DFT results

Crystal	Symmetry	Case	Method	Remark	Result
gaseous SiCl(CH3)2(OH)	-	-	ωB97X-D3(BJ)	-	dipole moment 1.71 D
NbSi2	P6_222	Bi substitutional on Si	optB86b-vdW on r2SCAN geometries	not checked against measurements	solution energy (against bulk Bi and bulk Si) 2.79 eV
reaction Ir(CH2CHCHCH2)(Cp)* → Ir(CH2CHCHCH2)* + (Cp)* on Ir(111) precovered with 7.4 O per nm²	-	periodic surface cell of 1.61 square nanometres	harmonic transition-state theory on optB88-vdW//rev-vdW-DF2	the same calculation in rev-vdW-DF2 missed its lab check on clean surfaces' barriers; DFT didn't follow the whole path; may be too fast, as any rise to the separated fragments isn't counted	log10 of the forward rate constant in s⁻¹ (200 °C) 2.1; log10 of the forward rate constant in s⁻¹ (300 °C) 4.1; log10 of the forward rate constant in s⁻¹ (400 °C) 5.6
extra gold atom in organosilicate glass (SiCOH) in which every Si bears one methyl group	-	ensemble mean over amorphous models, lowest-energy site in each	PBEsol on r2SCAN geometries	not checked against measurements; the glass is a bond-switching model	transition level above valence band (+1/0) 2.35 eV; transition level above valence band (0/-1) 2.77 eV
zinc-blende BN	-	Pb substitutional on B	DFT (r2SCAN)	this charge state isn't settled	distance from the Pb atom to its nearest neighbour, N (charge 0) 1.98 Å; displacement of the Pb atom from the lattice site (charge 0) 0.01 Å
α-cristobalite SiO2(101) with a single-silanol density of 4.9 nm⁻²	-	band of the bend of OH bonded to Si (mixed with the Si-O stretch of OH bonded to Si; motion of the slab's own bonds; the lower in wavenumber of 2 such; one mode per cell) at the reacting site before the step O-SiMe3* + [AlMe2(OiPr)]2 → O-Al2Me3(OiPr)2* + SiMe4 (earlier: SiMe3(NMe2) binds at O-H and loses NMe2 as HNMe2), slab model with a cell area of 1.6 nm²	rev-vdW-DF2	not checked against measurements	infrared intensity (per cell, field normal to the surface) 0.2 km/mol
F-terminated m-HfO2(-111) (18.3 F nm⁻²)	-	reaction Hf* + 4 F* + 2 THF(g) → Hf vacancy + HfF4(THF)2(g) at a top Hf atom (originally bonded to 6 F; already out on the surface, 6.3 Å from its lattice site), 1.31 nm² cell of a rebuilt version of the surface	r2SCAN+rVV10	not checked against measurements; the surface has many rebuilt forms, and lower ones may exist; the surface is metastable, as it has a lower form	overall reaction energy per atom removed 0.52 eV
bulk SrF2 crystal	Fm-3m	etch reaction SrF2(s) + HBr(g) → SrFBr(g) + HF(g)	rev-vdW-DF2//r2SCAN+rVV10	only r2SCAN+rVV10 has a lab check's verdict	overall reaction energy per atom removed 3.86 eV
beta-Ga2O3	-	defect pair of a Li substitutional on Ga and an Al substitutional on Ga, charge -1, spin 1/2, on the Ga site with 4 O at a mean 1.84 Å and the Ga site with 6 O at a mean 2.00 Å, about C1 symmetry, nucleus: Li with 4 O at 1.83 to 2.05 Å, part of the defect, 2.05 Å from the atom with the most spin	hybrid DFT (HSE06)	-	isotropic ⁷Li hyperfine coupling a -2.54 MHz; axial ⁷Li hyperfine coupling b (A∥ = a + 2b) 2.88 MHz; quadrupole coupling eQVzz/h of ⁷Li -0.18 MHz; net spin on the atom (in its Voronoi cell) -0.001 electrons
Al(C2H5)3* on Al3Ta(110) (Al-terminated) with 5.7 Br per nm² pre-adsorbed	-	periodic surface cell of 1.4 square nanometres	rev-vdW-DF2	an adsorbed state may be short-lived	net Bader charge on the adsorbate 0.05 e; work function change on adsorption -0.45 eV; highest harmonic wavenumber of the adsorbate 3015 cm-1
B4 OZn	-	C interstitial, q = +1, 1 unpaired spin, defect density 1e20 cm⁻³, RTA at 300 K without phonon-carrier scattering	PBEsol (partly with r2SCAN force constants) + T-matrix and Boltzmann transport	the same calculation in r2SCAN missed its lab check on dopants that give free carriers; the defect's scattering is probably a little low; leaves out scattering by the defect's spin or reorientation; from a small supercell, whose images affect the defect strongly; rough, as an atom is too loosely held to be harmonic	phonon frequency (below which 50% of the heat is carried) 1.7 THz; phonon mean free path (below which 50% of the heat is carried) 110 nm
protonolysis reaction Al(CH3)3 + (CH3)2NNH2 → Al(CH3N(CH3)NH)(CH3)2 + CH4 in the gas phase	-	-	PBE0-D3(BJ)//ωB97X-D3(BJ)	-	reaction enthalpy at 298 K -103.6 kJ/mol